Relaxed structures from a DFT study of these cases:
- an O vacancy with added F near the interface of SiO2 on the polar faces of 4H-SiC (model 3)
- an O vacancy near the interface of SiO2 on the polar faces of 4H-SiC (model 3)

They can include metastable forms and reference structures, such as a clean host or a free molecule. Learned potentials proposed many of the starting structures, and made any amorphous part.

A periodic cell (C91FH8O61Si119, charge +1), relaxed in HSE06:
280
Lattice="11.0972 0 0 -0.4268 11.089 0 -0.2774 0.1456 26.3739" pbc="T T T"
C 4.115 4.494 0.61
C 3.269 7.484 0.595
C 8.028 0.788 0.68
C 5.024 1.526 0.709
C 10.124 3.013 0.739
C 7.13 3.765 0.683
C 5.503 9.645 0.687
C 0.033 0.055 0.757
C 1.952 2.182 0.754
C 1.149 5.221 0.753
C 9.291 5.969 0.8
C 6.306 6.71 0.769
C 0.329 8.173 0.8
C 8.507 8.98 0.822
C 2.407 10.412 0.839
Si 3.708 2.751 1.242
Si 9.767 1.264 1.282
Si 6.733 2.027 1.314
Si 0.722 3.497 1.344
Si 8.844 4.243 1.327
Si 5.842 4.981 1.307
Si 2.86 5.74 1.269
Si 5.006 7.941 1.307
Si 4.182 10.884 1.287
Si -0.11 6.456 1.374
Si 8.024 7.205 1.354
Si 2.024 8.659 1.379
Si 10.225 9.447 1.413
Si 7.171 10.182 1.373
Si 1.621 0.544 1.628
C 9.726 1.275 3.206
C 6.724 2.021 3.204
C 3.718 2.761 3.17
C 0.743 3.498 3.237
C 8.85 4.236 3.221
C 5.854 4.979 3.198
C 2.881 5.73 3.182
C 8.012 7.216 3.238
C 5.005 7.941 3.204
C 7.162 10.162 3.245
C 4.165 10.887 3.203
C -0.101 6.459 3.258
C 2.036 8.666 3.266
C 10.173 9.426 3.29
C 1.611 0.543 3.419
Si 6.297 0.297 3.846
Si 8.436 2.508 3.836
Si 5.433 3.255 3.818
Si 2.455 4.001 3.827
Si 7.572 5.474 3.836
Si 4.58 6.215 3.83
Si 6.719 8.432 3.848
Si 3.342 1.048 3.885
Si 0.307 1.793 3.907
Si 10.561 4.736 3.86
Si 1.607 6.943 3.87
Si 9.722 7.696 3.879
Si 3.739 9.169 3.861
Si 0.764 9.885 3.946
Si 8.876 10.652 3.873
C 6.299 0.293 5.742
C 8.435 2.511 5.737
C 5.441 3.255 5.72
C 2.461 4 5.734
C 7.575 5.474 5.735
C 4.585 6.216 5.73
C 6.719 8.427 5.744
C 3.328 1.045 5.774
C 0.318 1.787 5.789
C 10.57 4.739 5.756
C 1.61 6.95 5.765
C 9.718 7.695 5.772
C 3.738 9.173 5.758
C 0.759 9.9 5.821
C 8.867 10.647 5.767
Si 6.722 2.021 6.344
Si 5.864 4.983 6.343
Si 1.61 0.552 6.398
Si 9.711 1.284 6.378
Si 3.74 2.773 6.363
Si 0.756 3.514 6.379
Si 8.862 4.243 6.351
Si 2.886 5.721 6.369
Si -0.097 6.465 6.383
Si 8.006 7.2 6.362
Si 5.012 7.935 6.366
Si 2.04 8.668 6.405
Si 10.142 9.414 6.407
Si 7.154 10.148 6.365
Si 4.17 10.893 6.378
C 6.721 2.017 8.232
C 3.734 2.772 8.249
C 8.871 4.248 8.237
C 5.862 4.985 8.233
C 8.013 7.202 8.248
C 1.605 0.553 8.299
C 9.716 1.279 8.259
C 0.762 3.513 8.274
C 2.882 5.724 8.265
C -0.09 6.475 8.277
C 5.009 7.933 8.259
C 2.035 8.674 8.299
C 10.144 9.419 8.302
C 7.156 10.14 8.258
C 4.162 10.891 8.265
Si 7.155 3.753 8.825
Si 10.988 0.057 8.92
Si 8.008 0.781 8.853
Si 5.004 1.535 8.863
Si 2.041 2.283 8.907
Si 10.146 3.003 8.863
Si 4.153 4.489 8.878
Si 1.181 5.24 8.902
Si 9.299 5.98 8.87
Si 6.308 6.712 8.858
Si 3.307 7.438 8.914
Si 0.329 8.196 8.937
Si 8.442 8.914 8.911
Si 5.444 9.656 8.877
Si 2.458 10.401 8.909
C 8.002 0.769 10.733
C 10.148 2.993 10.75
C 7.16 3.755 10.691
C 6.316 6.716 10.738
C -0.115 0.066 10.84
C 4.994 1.534 10.751
C 2.045 2.29 10.825
C 4.143 4.49 10.776
C 1.176 5.245 10.811
C 9.317 5.985 10.759
C 3.298 7.434 10.829
C 8.454 8.905 10.829
C 5.442 9.651 10.767
C 2.456 10.405 10.812
C 0.336 8.211 10.862
Si 6.721 2.024 11.27
Si 8.876 4.251 11.292
Si 5.873 4.988 11.29
Si 1.61 0.558 11.413
Si 9.663 1.294 11.405
Si 0.739 3.522 11.384
Si 8.021 7.159 11.423
Si 5.024 7.919 11.38
Si 7.153 10.136 11.377
Si 4.174 10.892 11.383
Si 3.765 2.78 11.452
Si 2.874 5.705 11.463
Si -0.09 6.482 11.451
Si 2.05 8.695 11.483
Si 10.146 9.435 11.501
C 6.718 2.002 13.082
C 8.905 4.262 13.117
C 5.854 4.993 13.106
C 1.609 0.594 13.327
C 0.709 3.526 13.296
C 5.028 7.886 13.256
C 7.142 10.115 13.254
C 4.193 10.888 13.273
C 9.616 1.311 13.37
C 3.8 2.786 13.444
C 2.864 5.683 13.434
C -0.063 6.494 13.375
C 8.025 7.111 13.352
C 2.083 8.727 13.425
C 10.152 9.463 13.467
Si 0.252 1.796 13.697
Si 6.329 0.339 13.767
Si 8.271 2.674 13.848
Si 6.74 8.355 13.832
Si 3.376 1.03 13.912
Si 5.656 3.311 13.874
Si 10.5 4.78 13.871
Si 7.532 5.275 13.861
Si 4.639 6.146 13.856
Si 2.407 3.925 14.005
Si 1.645 7.003 14.034
Si 9.709 7.685 14.003
Si 3.861 9.164 13.957
Si 8.774 10.654 13.991
Si 0.801 9.98 14.05
C 7.163 3.744 15.089
O 6.461 0.566 15.38
F 0.089 1.907 15.447
O 3.409 0.853 15.54
O 10.213 4.814 15.507
O 4.867 5.938 15.463
H 9.695 7.654 15.486
O 6.712 8.261 15.455
O 4.233 9.149 15.588
O 8.472 10.7 15.625
O 2.041 3.609 15.656
O 1.744 7.2 15.673
O 0.994 10.253 15.696
H 7.159 3.741 16.174
Si 7.116 11.11 16.449
Si 5.559 8.747 16.481
Si 2.405 0.134 16.577
Si 1.083 2.714 16.591
Si 10.496 4.903 17.092
Si 4.727 6.048 17.06
Si 1.866 6.753 17.225
O 1.633 1.407 17.281
O 6.307 9.953 17.262
O 7.927 1.198 17.462
O -0.047 3.404 17.47
O 0.635 5.801 17.491
O 3.188 5.88 17.46
O 5.224 7.533 17.489
O 5.511 4.855 17.786
O 2.71 10.54 17.814
O 9.331 5.518 18.015
O 1.811 7.839 18.413
Si 7.612 1.662 18.96
O 7.042 3.171 18.986
Si 5.732 4.094 19.196
O 10.514 7.641 19.426
Si 2.583 10.532 19.436
Si 9.619 6.276 19.458
O 4.472 3.165 19.609
O 6.538 0.678 19.676
Si 0.912 8.213 19.727
O 9.005 1.602 19.779
O 1.161 9.824 19.828
O 3.837 9.623 19.915
O 3.056 0.95 20.041
O 8.167 6.689 19.997
O 5.992 5.209 20.327
O 10.398 5.164 20.352
O 5.866 7.857 20.51
Si 3.849 2.183 20.752
Si 6.769 6.549 20.788
Si 4.779 8.934 21.04
O 1.365 7.623 21.17
Si 6.284 0.598 21.288
Si 9.06 1.676 21.39
O 5.023 1.531 21.652
O 2.931 3.063 21.736
O 5.594 10.157 21.735
O 9.442 3.167 21.824
Si 10.36 4.485 21.822
O 10.114 0.632 22.009
O 7.6 1.245 21.967
O 3.807 8.146 22.045
O 2.801 5.708 22.094
Si 2.473 7.281 22.307
O 0.707 4.152 22.425
O 7.113 6.371 22.359
Si 2.306 4.26 22.62
O 9.638 5.545 22.777
O 8.759 9.62 23.28
Si 8.251 5.984 23.431
Si 9.499 11.05 23.46
O 2.023 7.6 23.864
O -0.129 11.042 24.127
O 2.714 4.185 24.199
O 8.657 7.264 24.306
Si 8.065 8.73 24.438
O 9.014 0.818 24.469
O 7.762 4.9 24.492
O 6.459 8.625 24.538
O 5.276 4.129 24.621
O 7.135 2.425 24.677
O 3.967 9.104 24.698
O 5.951 11.103 24.684
O 4.071 6.4 24.769
Si 3.913 4.818 25.114
Si 3.171 7.729 25.06
Si 7.584 0.988 25.202
Si 6.754 3.873 25.204
Si 5.387 9.672 25.207
Si 0.82 0.4 25.577
O 1.362 1.969 25.73
O 8.549 9.409 25.812
O 1.74 10.557 25.807
H 4.754 1.653 25.984
H 9.881 3.182 26.016
H 0.816 5.358 26.03
H 6.048 6.859 26.049
H 9.043 6.133 26.085
H 0.05 8.331 26.078

A periodic cell (C91FH8O61Si119, net moment 1 μB), relaxed in HSE06:
280
Lattice="11.0972 0 0 -0.4268 11.089 0 -0.2774 0.1456 26.3739" pbc="T T T"
C 4.119 4.501 0.612
C 3.273 7.489 0.59
C 8.031 0.795 0.682
C 5.03 1.534 0.71
C 10.13 3.02 0.739
C 7.135 3.773 0.681
C 5.505 9.651 0.686
C 0.038 0.062 0.756
C 1.957 2.189 0.755
C 1.155 5.227 0.753
C 9.297 5.976 0.797
C 6.312 6.717 0.768
C 0.334 8.18 0.799
C 8.512 8.986 0.822
C 2.412 10.42 0.838
Si 3.715 2.758 1.246
Si 9.772 1.272 1.283
Si 6.738 2.036 1.318
Si 0.728 3.504 1.347
Si 8.849 4.251 1.327
Si 5.847 4.988 1.308
Si 2.866 5.747 1.272
Si 5.01 7.947 1.306
Si 4.188 10.892 1.29
Si -0.104 6.463 1.373
Si 8.029 7.211 1.355
Si 2.031 8.666 1.377
Si 10.23 9.454 1.413
Si 7.175 10.189 1.374
Si 1.627 0.552 1.628
C 9.734 1.284 3.205
C 6.733 2.03 3.205
C 3.728 2.769 3.171
C 0.752 3.506 3.237
C 8.859 4.244 3.22
C 5.863 4.987 3.198
C 2.89 5.738 3.182
C 8.02 7.224 3.237
C 5.014 7.949 3.202
C 7.17 10.171 3.245
C 4.174 10.896 3.202
C -0.092 6.467 3.255
C 2.046 8.674 3.263
C 10.182 9.435 3.288
C 1.62 0.552 3.417
Si 8.445 2.517 3.841
Si 5.443 3.263 3.824
Si 2.465 4.008 3.832
Si 7.581 5.482 3.84
Si 4.59 6.223 3.833
Si 6.307 0.306 3.851
Si 3.352 1.056 3.889
Si 0.316 1.8 3.911
Si 10.57 4.744 3.863
Si 1.616 6.952 3.871
Si 9.732 7.704 3.879
Si 6.729 8.441 3.852
Si 3.749 9.178 3.863
Si 0.775 9.894 3.946
Si 8.885 10.661 3.876
C 6.312 0.304 5.744
C 8.448 2.52 5.739
C 5.454 3.264 5.723
C 2.474 4.007 5.735
C 7.588 5.484 5.734
C 4.599 6.226 5.728
C 6.733 8.439 5.744
C 3.342 1.054 5.772
C 0.331 1.795 5.789
C 10.582 4.747 5.756
C 1.622 6.96 5.762
C 9.731 7.704 5.766
C 3.751 9.186 5.756
C 0.773 9.91 5.816
C 8.88 10.658 5.766
Si 5.878 4.992 6.349
Si 1.626 0.561 6.402
Si 9.724 1.294 6.388
Si 6.736 2.031 6.355
Si 3.755 2.78 6.372
Si 0.769 3.521 6.386
Si 8.874 4.251 6.358
Si 2.899 5.73 6.37
Si -0.086 6.473 6.385
Si 8.021 7.209 6.364
Si 5.026 7.948 6.367
Si 2.054 8.68 6.406
Si 10.155 9.423 6.406
Si 7.169 10.161 6.374
Si 4.185 10.906 6.388
C 6.74 2.029 8.24
C 8.884 4.255 8.239
C 5.878 4.994 8.235
C 8.031 7.213 8.245
C 1.628 0.563 8.292
C 9.733 1.29 8.266
C 3.753 2.776 8.255
C 0.776 3.521 8.273
C 2.897 5.735 8.255
C -0.079 6.484 8.274
C 5.025 7.949 8.252
C 2.054 8.687 8.292
C 10.161 9.428 8.291
C 7.175 10.157 8.263
C 4.182 10.908 8.272
Si 7.172 3.76 8.841
Si -0.081 0.063 8.915
Si 8.026 0.798 8.88
Si 5.031 1.55 8.89
Si 2.058 2.291 8.918
Si 10.16 3.016 8.879
Si 4.162 4.498 8.877
Si 1.196 5.249 8.901
Si 9.311 5.983 8.88
Si 6.323 6.728 8.852
Si 3.323 7.449 8.911
Si 0.348 8.207 8.931
Si 8.46 8.927 8.912
Si 5.463 9.671 8.884
Si 2.479 10.413 8.919
C 7.172 3.769 10.708
C 6.331 6.739 10.719
C -0.07 0.062 10.81
C 8.033 0.794 10.765
C 5.034 1.554 10.788
C 2.063 2.301 10.826
C 10.158 3.008 10.762
C 4.148 4.5 10.76
C 1.189 5.255 10.79
C 9.326 5.983 10.769
C 3.318 7.444 10.815
C 0.359 8.222 10.841
C 8.474 8.919 10.819
C 5.466 9.669 10.767
C 2.485 10.418 10.815
Si 6.757 2.052 11.348
Si 8.878 4.253 11.341
Si 5.873 5.013 11.262
Si 1.634 0.573 11.439
Si 9.741 1.282 11.408
Si 0.751 3.532 11.402
Si -0.071 6.494 11.431
Si 8.034 7.175 11.415
Si 5.04 7.938 11.373
Si 7.178 10.155 11.386
Si 4.2 10.906 11.403
Si 3.778 2.796 11.469
Si 2.88 5.717 11.454
Si 2.073 8.701 11.481
Si 10.173 9.444 11.487
C 5.835 5.041 13.054
C 6.786 2.058 13.21
C 8.877 4.244 13.2
C 5.043 7.913 13.242
C 1.655 0.596 13.321
C 9.737 1.262 13.308
C 0.715 3.56 13.267
C -0.057 6.517 13.323
C 8.036 7.127 13.329
C 7.168 10.133 13.259
C 4.228 10.906 13.286
C 3.817 2.804 13.443
C 2.864 5.701 13.405
C 2.108 8.719 13.42
C 10.18 9.461 13.433
Si 6.357 0.351 13.811
Si 8.485 2.535 13.807
Si 4.619 6.182 13.835
Si 6.756 8.371 13.82
Si 3.393 1.037 13.927
Si 0.33 1.832 13.935
Si 5.637 3.397 13.892
Si 10.52 4.814 13.859
Si 7.486 5.329 13.859
Si 2.399 3.944 14.009
Si 1.637 6.995 14.022
Si 9.728 7.697 13.976
Si 3.88 9.179 13.962
Si 0.829 9.982 14.018
Si 8.822 10.654 13.977
C 6.731 4.23 15.228
O 6.469 0.516 15.428
F 8.637 2.513 15.401
O 6.726 8.236 15.44
O 3.411 0.82 15.549
O 10.219 5.043 15.461
O 4.764 6.019 15.457
H 9.711 7.692 15.455
O 2.024 3.616 15.615
O 4.256 9.139 15.592
O 8.508 10.678 15.612
O 1.648 7.101 15.674
O 1.008 10.163 15.66
Si 0.845 2.531 16.141
H 6.949 4.044 16.267
Si 2.327 0.132 16.537
Si 5.586 8.73 16.477
Si 7.165 11.075 16.463
Si 10.486 4.813 17.031
O 1.41 1.346 17.084
O -0.243 3.245 17.127
Si 4.689 6.07 17.062
Si 1.79 6.662 17.229
O 6.367 9.903 17.271
O 7.958 1.116 17.527
O 3.172 5.918 17.509
O 5.249 7.528 17.498
O 0.665 5.599 17.577
O 5.448 4.866 17.805
O 2.616 10.584 17.818
O 9.333 5.441 17.987
O 1.69 7.805 18.368
O 6.974 3.148 18.95
Si 7.585 1.654 18.973
Si 5.67 4.073 19.191
Si 9.582 6.193 19.426
O 10.453 7.577 19.447
Si 2.516 10.514 19.428
O 4.422 3.135 19.621
O 6.516 0.669 19.699
Si 0.85 8.169 19.713
O 8.957 1.66 19.83
O 1.111 9.778 19.837
O 8.117 6.606 19.947
O 3.787 9.6 19.886
O 2.999 0.914 20.083
O 5.939 5.168 20.349
O 10.342 5.09 20.355
O 5.834 7.83 20.491
Si 3.804 2.153 20.763
Si 6.733 6.513 20.762
Si 4.739 8.911 21.004
O 1.328 7.581 21.158
Si 6.247 0.577 21.301
Si 9.009 1.685 21.434
O 4.985 1.508 21.665
O 5.548 10.129 21.721
O 2.899 3.035 21.762
Si 10.325 4.465 21.843
O 9.38 3.164 21.923
O 10.092 0.645 22.017
O 7.561 1.206 22.007
O 3.774 8.123 22.02
O 2.773 5.686 22.101
O 7.105 6.372 22.336
Si 2.442 7.261 22.291
O 0.676 4.131 22.445
Si 2.277 4.241 22.631
O 9.636 5.565 22.782
O 8.764 9.623 23.283
Si 8.236 5.992 23.415
Si 9.499 11.055 23.463
O 2.016 7.594 23.858
O -0.127 11.052 24.127
O 2.698 4.183 24.211
O 8.637 7.266 24.302
Si 8.061 8.737 24.437
O 9.015 0.814 24.482
O 7.742 4.912 24.48
O 6.456 8.639 24.537
O 5.266 4.117 24.625
O 7.145 2.433 24.678
O 3.965 9.104 24.692
O 5.943 11.114 24.688
O 4.069 6.397 24.764
Si 3.168 7.727 25.049
Si 3.906 4.816 25.114
Si 7.583 0.994 25.205
Si 6.75 3.879 25.201
Si 5.381 9.68 25.205
Si 0.824 0.408 25.577
O 1.367 1.977 25.73
O 8.553 9.409 25.812
O 1.746 10.566 25.804
H 4.76 1.663 25.986
H 9.889 3.189 26.015
H 0.824 5.363 26.03
H 6.053 6.864 26.047
H 9.048 6.14 26.082
H 0.056 8.338 26.076

A periodic cell (C91FH8O61Si119, charge -1), relaxed in HSE06:
280
Lattice="11.0972 0 0 -0.4268 11.089 0 -0.2774 0.1456 26.3739" pbc="T T T"
C 4.114 4.502 0.612
C 3.269 7.491 0.589
C 8.027 0.797 0.683
C 5.025 1.535 0.71
C 10.126 3.022 0.738
C 7.13 3.774 0.682
C 5.502 9.654 0.686
C 0.034 0.063 0.757
C 1.953 2.191 0.755
C 1.15 5.229 0.753
C 9.292 5.978 0.796
C 6.307 6.719 0.767
C 0.33 8.182 0.798
C 8.508 8.987 0.822
C 2.408 10.421 0.838
Si 3.709 2.76 1.249
Si 9.768 1.274 1.288
Si 6.733 2.038 1.321
Si 0.723 3.506 1.35
Si 8.845 4.253 1.33
Si 5.843 4.99 1.311
Si 2.861 5.748 1.274
Si 5.006 7.949 1.308
Si 4.183 10.894 1.293
Si -0.109 6.465 1.376
Si 8.025 7.213 1.358
Si 2.027 8.668 1.379
Si 10.226 9.455 1.417
Si 7.171 10.19 1.376
Si 1.623 0.553 1.631
C 9.729 1.286 3.205
C 6.728 2.032 3.204
C 3.722 2.771 3.17
C 0.747 3.508 3.236
C 8.854 4.246 3.219
C 5.858 4.989 3.197
C 2.885 5.74 3.181
C 8.015 7.226 3.236
C 5.008 7.951 3.201
C 7.166 10.172 3.243
C 4.169 10.898 3.202
C -0.098 6.469 3.254
C 2.041 8.676 3.262
C 10.177 9.436 3.288
C 1.615 0.553 3.417
Si 8.44 2.519 3.845
Si 5.437 3.265 3.828
Si 2.459 4.011 3.836
Si 7.576 5.484 3.844
Si 4.584 6.225 3.837
Si 6.302 0.308 3.855
Si 3.346 1.058 3.893
Si 0.311 1.803 3.915
Si 10.565 4.746 3.867
Si 1.611 6.954 3.875
Si 9.726 7.706 3.885
Si 6.723 8.443 3.855
Si 3.744 9.18 3.867
Si 8.88 10.663 3.88
Si 0.769 9.896 3.951
C 6.306 0.306 5.743
C 8.441 2.522 5.737
C 5.448 3.265 5.721
C 2.467 4.009 5.734
C 7.582 5.486 5.733
C 4.593 6.227 5.727
C 6.727 8.441 5.742
C 3.335 1.056 5.772
C 0.325 1.797 5.788
C 10.576 4.749 5.754
C 1.616 6.963 5.761
C 9.725 7.707 5.766
C 3.745 9.187 5.755
C 0.766 9.912 5.816
C 8.873 10.66 5.765
Si 1.618 0.564 6.41
Si 9.717 1.296 6.394
Si 6.73 2.033 6.361
Si 3.748 2.782 6.377
Si 0.762 3.523 6.392
Si 8.868 4.253 6.364
Si 5.872 4.993 6.355
Si 2.893 5.732 6.376
Si -0.092 6.476 6.392
Si 8.014 7.211 6.37
Si 5.02 7.949 6.373
Si 2.047 8.682 6.412
Si 10.148 9.427 6.414
Si 7.162 10.163 6.379
Si 4.178 10.907 6.393
C 6.733 2.03 8.237
C 8.879 4.258 8.237
C 5.872 4.995 8.233
C 8.024 7.215 8.243
C 1.618 0.566 8.294
C 9.726 1.293 8.262
C 3.745 2.779 8.252
C 0.768 3.523 8.272
C 2.891 5.737 8.254
C -0.085 6.487 8.272
C 5.018 7.949 8.251
C 2.046 8.69 8.291
C 10.154 9.433 8.293
C 7.167 10.158 8.259
C 4.174 10.908 8.269
Si 7.168 3.76 8.85
Si -0.094 0.071 8.933
Si 8.022 0.8 8.886
Si 5.023 1.552 8.894
Si 2.049 2.294 8.925
Si 10.152 3.016 8.889
Si 4.157 4.499 8.883
Si 1.188 5.251 8.908
Si 9.304 5.985 8.887
Si 6.317 6.728 8.859
Si 3.316 7.451 8.916
Si 0.339 8.211 8.938
Si 8.452 8.93 8.919
Si 5.456 9.673 8.889
Si 2.47 10.416 8.926
C 7.171 3.766 10.707
C 6.326 6.737 10.72
C -0.091 0.077 10.823
C 8.027 0.793 10.757
C 5.023 1.554 10.778
C 2.054 2.304 10.823
C 10.152 3.007 10.76
C 4.145 4.501 10.759
C 1.182 5.258 10.791
C 9.32 5.987 10.764
C 3.311 7.446 10.814
C 0.35 8.228 10.841
C 8.465 8.922 10.817
C 5.457 9.669 10.764
C 2.472 10.422 10.816
Si 5.875 5.006 11.274
Si 1.615 0.579 11.449
Si 6.755 2.043 11.352
Si 0.74 3.532 11.409
Si 8.88 4.25 11.356
Si -0.08 6.498 11.436
Si 8.03 7.175 11.424
Si 5.035 7.937 11.376
Si 7.171 10.16 11.39
Si 4.19 10.909 11.404
Si 9.71 1.303 11.466
Si 3.771 2.794 11.473
Si 2.876 5.716 11.458
Si 2.064 8.705 11.483
Si 10.161 9.455 11.495
C 5.843 5.028 13.061
C 6.751 2.029 13.175
C 8.901 4.279 13.182
C 5.038 7.908 13.241
C 1.633 0.604 13.327
C 9.667 1.315 13.348
C 0.709 3.564 13.268
C -0.056 6.529 13.326
C 8.028 7.137 13.326
C 7.158 10.135 13.255
C 4.213 10.9 13.285
C 3.798 2.804 13.428
C 2.865 5.7 13.403
C 2.099 8.722 13.416
C 10.167 9.473 13.434
Si 6.348 0.358 13.793
Si 10.517 4.82 13.849
Si 4.631 6.165 13.826
Si 6.755 8.377 13.813
Si 3.377 1.041 13.916
Si 0.273 1.842 13.942
Si 5.641 3.367 13.898
Si 7.5 5.309 13.881
Si 2.392 3.937 14
Si 1.638 6.997 14.016
Si 9.716 7.708 13.971
Si 3.871 9.176 13.956
Si 0.815 9.989 14.013
Si 8.809 10.695 13.974
Si 8.313 2.707 14.052
C 6.982 3.943 15.1
O 6.474 0.521 15.416
O 4.787 5.995 15.444
O 6.717 8.238 15.434
O 3.413 0.822 15.541
F 8.974 2.395 15.519
O 10.26 5.039 15.466
H 9.705 7.694 15.451
O 2.035 3.619 15.613
O 4.239 9.124 15.591
O 8.494 10.634 15.618
O 1.673 7.104 15.673
O 1.01 10.158 15.66
Si 0.851 2.536 16.137
H 7.099 3.837 16.168
Si 7.155 11.055 16.45
Si 2.329 0.134 16.524
Si 5.573 8.717 16.467
Si 10.515 4.821 17.033
Si 4.711 6.043 17.039
O 1.417 1.344 17.082
O -0.174 3.271 17.18
Si 1.821 6.665 17.223
O 6.338 9.897 17.268
O 7.943 1.087 17.531
O 3.192 5.895 17.5
O 5.253 7.507 17.49
O 0.665 5.648 17.597
O 5.478 4.84 17.778
O 2.628 10.591 17.81
O 9.348 5.439 17.99
O 1.744 7.809 18.374
Si 7.589 1.636 18.967
O 6.996 3.136 18.972
Si 5.695 4.071 19.172
Si 9.605 6.206 19.412
O 10.48 7.589 19.434
Si 2.532 10.522 19.414
O 4.443 3.143 19.625
O 6.515 0.664 19.709
Si 0.879 8.174 19.698
O 8.964 1.63 19.825
O 1.13 9.784 19.834
O 8.144 6.63 19.946
O 3.801 9.61 19.887
O 3.017 0.919 20.08
O 5.96 5.182 20.32
O 10.358 5.114 20.364
O 5.854 7.843 20.491
Si 6.752 6.522 20.743
Si 3.819 2.159 20.758
Si 4.752 8.918 21.001
O 1.342 7.589 21.154
Si 6.252 0.58 21.308
Si 9.015 1.681 21.425
O 4.992 1.516 21.675
O 5.551 10.133 21.735
O 2.908 3.039 21.759
Si 10.331 4.468 21.837
O 9.389 3.164 21.9
O 10.098 0.648 22.023
O 7.569 1.208 22.012
O 3.789 8.121 22.016
O 2.779 5.688 22.101
O 7.114 6.366 22.322
Si 2.453 7.265 22.285
O 0.682 4.129 22.443
Si 2.283 4.242 22.626
O 9.64 5.548 22.798
O 8.759 9.628 23.283
Si 8.236 5.99 23.409
Si 9.496 11.057 23.466
O 2.022 7.598 23.852
O -0.13 11.049 24.131
O 2.697 4.184 24.209
O 8.636 7.269 24.291
Si 8.058 8.737 24.435
O 9.014 0.816 24.486
O 7.729 4.92 24.481
O 6.453 8.64 24.537
O 5.26 4.112 24.626
O 7.146 2.437 24.679
O 3.964 9.106 24.692
O 5.943 11.116 24.688
O 4.069 6.397 24.765
Si 3.168 7.728 25.049
Si 3.903 4.816 25.116
Si 7.581 0.997 25.208
Si 6.745 3.881 25.204
Si 5.379 9.683 25.208
Si 0.82 0.408 25.581
O 1.361 1.978 25.729
O 8.551 9.407 25.811
O 1.743 10.569 25.804
H 4.755 1.665 25.986
H 9.885 3.19 26.015
H 0.819 5.365 26.029
H 6.05 6.865 26.047
H 9.043 6.142 26.081
H 0.051 8.341 26.076
